Calculated properties

[r2SCAN+rVV10] rutile SnO2, P42/mnm, cell relaxed at zero pressure (remark: not checked against measurements): average bond length d_av of Sn = 2.061 Å, effective CN of Sn atoms = 6